Computed values

A surface O atom (bonded to H and Si, and to Mo of the adsorbate; donating an H bond to O; 0.2 Å below the adsorbate-free surface's top heavy atom) beside the adsorbed product of the step O-MoCl4* + iPrOH → O-MoCl3(OiPr)* + HCl (earlier: MoCl5 binds at O-H and loses Cl as HCl) on (101)-oriented α-cristobalite SiO2 with a single-silanol surface concentration of 4.9 × 10¹⁴ cm⁻² (coverage 0.61 per nm²) was studied in r2SCAN on r2SCAN+rVV10 geometries (remark: the product may have lower forms), where its Bader charge of O (ground state) equals -1.48 e and its Bader charge of O (with the core hole, counting its charge) equals -0.93 e.
the reaction OCCHCO* → CHCO* + CO* on Ru(10-11) was studied in r2SCAN+rVV10//rev-vdW-DF2 (remark: not checked against measurements), where its reaction energy (each species adsorbed separately) equals -0.35 eV.
Within HISS, a peroxide-type STH defect (q = +2) in a-In2O3 (on atoms within a few Å of an O site at the top of the valence band, originally bonded to In at 2.14 Å, In at 2.21 Å, In at 2.31 Å, In at 2.31 Å) (remark: a learned potential made the glass; not checked against measurements, and a related check on crystals missed; a single hole may be bound too weakly; one site in one model) is found to have an effective correlation energy U of -0.35 eV.
A Ti atom (bonded to 1 F at 1.98 Å and 5 N at 1.99 to 2.13 Å; bonded to the added F; 0.4 Å into the electrode from the electrode's outer plane) at F on O's site (1.6 Å into the monoclinic HfO2(010) from the electrode's outer plane) in a stack of TiN(001)/monoclinic HfO2(010)/TiN(001) capacitor with excess oxygen (7.5 atoms/nm²) was studied in PBEsol ΔSCF on r2SCAN geometries (remark: atoms' shifts narrowly missed their lab check; one small model of the interface), where its core-level Ti 2p binding-energy shift (relative to the same atom without the defect) equals -0.21 eV, its initial-state part of the Ti 2p shift (relative to the same atom without the defect) equals 0.08 eV and its final-state (screening) part of the Ti 2p shift (relative to the same atom without the defect) equals -0.29 eV.
Within HSE06 ΔSCF on r2SCAN+rVV10 geometries, an O atom (bonded to C, and to Si of the surface) of intact adsorbed HCHO on clean Si(100)-p(2×2) surface with asymmetric dimers (coverage 0.85 per nm²) is found to have a core-level O 1s binding energy (from the vacuum level of the adsorbate-free surface, calibrated to one measured line) of 536.14 eV.
Within ωB97X-D3(BJ), the transition state of the gas-phase oxidative addition Ir(acac)(cod) + Si2H6 → Ir(SiH3)2(acac)(cod) (singlet path; acac: acetylacetonate, cod: 1,5-cyclooctadiene) is found to have a Si-Si distance (breaking bond) of 2.37 Å, a Si-Si Mayer bond order (breaking bond) of 0.88, a Ir-Si distance (shorter forming bond) of 2.79 Å, a Ir-Si Mayer bond order (shorter forming bond) of 0.29, a Ir-Si distance (longer forming bond) of 3.07 Å and a Ir-Si Mayer bond order (longer forming bond) of 0.12.
Within transition-state theory on rev-vdW-DF2 on r2SCAN+rVV10 geometries, one Xe atom in hydrogen-free silicon oxycarbide glass with 9 atomic percent carbon (simulated as Si42C10O64) (remark: not checked against measurements; the glass is a bond-switching model; may hold only below about 10^3 Pa; uncertain by an order of magnitude or more; a real film may be far more permeable; in some cells the top is approximate, as no saddle converged) is found to have a log10 of the permeability in mol/(m s Pa) (dilute gas, 25 °C, median over 5 cells) of -51.0.
the reaction SiC* → C* + Si* on Ru/Si-terminated CsCl-type RuSi(110) was studied in harmonic transition-state theory on rev-vdW-DF2 (remark: this method missed its lab check on barriers), where its log10 of the forward rate constant in s⁻¹ (200 °C) equals 6.5, its log10 of the forward rate constant in s⁻¹ (300 °C) equals 7.6, its log10 of the forward rate constant in s⁻¹ (400 °C) equals 8.3 and its log10 of the backward rate constant in s⁻¹ (300 °C, per site at unit coverages) equals 9.7.
missing oxygen atom in amorphous In-Ga-Zn oxide with In, Ga and Zn in the atomic ratio 2:1:2 (mean over O sites bonded to 1 In + 3 Zn) was studied in r²SCAN (remark: a learned potential made the glass; not checked against measurements), where its energy relative to the average O site (charge +2) equals -0.20 eV.
the reaction CH3N* → CH3* + N* on Al-terminated RuAl(100) was studied in RPBE//rev-vdW-DF2 (remark: not checked against measurements), where its reaction energy (each species adsorbed separately) equals -0.50 eV.
Within ωB97M-V//ωB97X-D3(BJ), the gas-phase dissociation AlH2(iPr)⁺ → AlH(iPr) + H⁺ (remark: not checked against measurements) is found to have a dissociation energy at 0 K of 8.70 eV.
The reaction Zr-O + NH3 → Zr-NH2 + H-O of one molecule with one Zr-O bond in amorphous ZrO2 (at one 2.18 Å bond picked for a low product, with the attacked Zr bonded to 6 O, and the leaving O to 4 Zr at angles of 100°, 103° and 106° to the bond) was studied in rev-vdW-DF2 on r2SCAN+rVV10 geometries (remark: the same calculation in r2SCAN+rVV10 missed its lab check on reaction energies; a learned potential made the glass; other bonds change too; the search is unsure in glasses with a metal; the attacked bond doesn't fully break), where its reaction energy (from the free gas and the empty glass, negative if favourable) equals -0.06 eV.